With PET-MAD-S 1.6+D3(BJ) (machine-learned potential), we obtain for BiIn2SbTe6 (#8) a frequency of the lowest Γ-point optical mode (negative values denote imaginary frequencies) of 34.69 1/cm. With DFT-PBEsol, we obtain for the (11-20) surface of HfMoN2 (P-6m2) (5.4 Å film) a density of electronic states g(E) within roughly 0.2 eV on either side of the Fermi level of 0.238 states/eV per atom. With DFT-PBEsol, we obtain for the (11-20) CoAg surface (#187) (thickness t = 4.0 Å) an electron work function of 4.51 eV. Calculations on a nanosheet of BiSbSe2Te (#160) (3-layer-thick film) with r2SCAN+rVV10 yield an IP of 5.57 eV. With PET-OMat-S (machine-learned potential), we obtain for RuCoSi (P-62m) a heat of formation of -0.28 eV/atom. With r2SCAN+SOC, we obtain for the (010) Ta2Mo2AsP3 surface (#8) (thickness t = 8.3 Å) (remark: doubtful: it includes the strain energy of another functional's geometry) a surface energy σ of 2.49 J/m^2. With DFT-PBE, we obtain for a neutral tantalum vacancy (3-fold site) in ε-tantalum(III) nitride (#189) (tantalum-rich, 36 atoms/cell) a formation energy of 4.24 eV. Calculations on a (100) film of WMoSi4 (about 8 Å thick ({001} on the underlying tetragonal axes), with Ge for the outermost Si) with DFT-PBEsol yield a density of electronic states g(E) within roughly 0.2 eV on either side of the Fermi level of 0.530 states/eV per atom. With DFT-PBE, we obtain for the (110) ordered Zr0.5Ti0.5Cu surface (#123) (thickness t = 6.7 Å) an electron work function of 3.88 eV. Calculations on the (010) TaWMoP3 surface (#38) (thickness t = 4.9 Å) with DFT-PBEsol yield a density of electronic states g(E) within roughly 0.2 eV on either side of the Fermi level of 0.569 states/eV per atom. With DFT-PBEsol, we obtain for the (110) surface of MnAu4 (I4/m) (9.1 Å film) a density of electronic states g(E) within roughly 0.2 eV on either side of the Fermi level of 0.374 states/eV per atom and a spin polarization P close to the Fermi level of -24.69 %. With HSE06@PBE, we obtain for Ga6AlInO12 (#1) a calculated E_gap of 3.91 eV. With SevenNet-0 (machine-learned potential), we obtain for CeMg2Si2-type BaPd2As2 a V/N of 22.5 Å3/atom. Calculations on SnGe3S7Se (#156) with PET-OMAD-S+D3(BJ) (machine-learned potential) yield a C44 of 14.33 GPa, a maximum zone-centre vibrational frequency of the computational cell of 393.2 1/cm and an alloy formation enthalpy from the P3m1 parent compounds Sn4S7Se and Ge4S7Se of 19.08 meV per atom. With DFT-PBEsol, we obtain for a gallium-on-mercury substitution in KHgAs (#194) (1 in every 8 substituted) a ΔE_sub of 0.29 eV. Calculations on MgHgZnTe3 (#156) with DFT-PBEsol yield a V/N of 31.9 Å3/atom. Calculations on the (100) TiAu2 surface (#139) (thickness t = 8.5 Å) with DFT-PBE yield a density of electronic states g(E) within roughly 0.2 eV on either side of the Fermi level of 0.840 states/eV per atom, a spin polarization P close to the Fermi level of 33.94 % and a highest spin moment of any atom of 0.945 μB. Calculations on the (100) surface of TaGa3 (I4/mmm) (5.7 Å film) with DFT-PBEsol yield a surface energy σ of 1.77 J/m^2. With SCAN, we obtain for stannite Cu2HgGeS4 (I-42m) a calculated largest energy gap near the Fermi level of 0.228 eV and a calculated highest occupied to lowest unoccupied eigenvalue gap of 0.228 eV. Measurements on Cu2HgGeS4 (high-temperature orthorhombic, Pmn21) find a band gap of 1.6 eV. Calculations on ScInO3 (R3c) with vdW-DF-cx yield a calculated E_gap of 3.01 eV. With PW91, we obtain for the (11-20) surface of TiSiC2 (P63mc) (4.8 Å film) (remark: doubtful: it includes the strain energy of another functional's geometry) a surface energy σ of 2.21 J/m^2. Calculations on a nanosheet of alpha-titanium nitride bromide (2-layer-thick film) with PBE+D3(BJ) yield an energy of cleavage of 0.29 J/m^2. Calculations on NbLi (#221) with SevenNet-0 (machine-learned potential) yield a V/N of 15.2 Å3/atom. With DFT-r2SCAN, we obtain for a scandium-on-tantalum substitution (15-fold site) in Ti3Ta2Si3 (#40) (12.5% Sc substitution) a density of electronic states g(E) within roughly 0.4 eV on either side of the Fermi level of 0.648 states/eV per atom.